First-principles data

According to r²SCAN+rVV10, the reaction HCl(g) → Cl(surface) + 1/2 H2(g) on originally adsorbate-free Ge(100) with buckled dimer rows in p(2×2) order, with 9.4 Cl nm⁻² added by adsorption (1.28 nm² cell) (remark: this method missed its lab check on metals; a rebuilt layer, which a real surface needn't reach) has a mean differential reaction energy over the range from zero to this coverage of -0.96 eV.
At the rev-vdW-DF2//r²SCAN+rVV10 level, the reaction 1/2 Br2(g) → Br(surface) on initially bare InP(110), after adsorbing 1.4 Br per nm² (1.47 nm² cell) (remark: r2SCAN+rVV10 missed its lab check on metals) shows a mean differential reaction energy over the range from zero to this coverage of -1.34 eV.
According to RPBE//r²SCAN+rVV10, the reaction HF(g) → F(surface) + 1/2 H2(g) on F-covered Ir(100) at a coverage of 20.4 F atoms/nm², starting from the clean surface (1.18 nm² cell) (remark: r2SCAN+rVV10 missed its lab check; a rebuilt layer, which a real surface needn't reach) has a mean differential reaction energy over the range from zero to this coverage of 0.77 eV.
According to r²SCAN+rVV10, the reaction HCl(g) → Cl(surface) + 1/2 H2(g) on Cl-covered Rh(111) at a coverage of 12.1 Cl atoms/nm², starting from the clean surface (0.75 nm² cell) (remark: this method missed its lab check; a rebuilt layer, which a real surface needn't reach; r2SCAN+rVV10's magnetism here may be an artefact) has a mean differential reaction energy over the range from zero to this coverage of -0.64 eV.
According to RPBE//r²SCAN+rVV10, the reaction OH(surface) + HBr(g) → Br(surface) + H2O(g) on reconstructed hydroxylated tetragonal SrTiO₃(001) with SrO termination, μ2-OH bridging two Sr plus lattice OH, after substitution of 6.6 OH/nm² by Br (1.21 nm² cell) (remark: not checked against measurements; a rebuilt layer, which a real surface needn't reach) has a mean differential reaction energy over the range from zero to this coverage of -0.73 eV and a mean reaction energy between 5.0 nm⁻² and this coverage of -0.37 eV.
At the rev-vdW-DF2//r²SCAN+rVV10 level, the reaction H(surface) + HI(g) → I(surface) + H2(g) on 4H-SiC(000-1):H (1 ML H on the top C layer) after substitution of 1.0 H nm⁻² by I (0.98 nm² cell) (remark: r2SCAN+rVV10 missed its lab check on metals; on the hexagonally stacked one of this polytype's two terraces) shows a mean differential reaction energy over the range from zero to this coverage of 0.19 eV.
At the rev-vdW-DF2//r²SCAN+rVV10 level, the reaction OH(surface) + HF(g) → F(surface) + H2O(g) on F-substituted OH/Si(111) (one OH atop each outermost Si, 5.2 OH per nm² replaced) (1.15 nm² cell) (remark: r2SCAN+rVV10 missed its lab check on metals) shows a mean differential reaction energy over the range from zero to this coverage of -0.29 eV and a mean reaction energy between 2.6 nm⁻² and this coverage of -0.28 eV.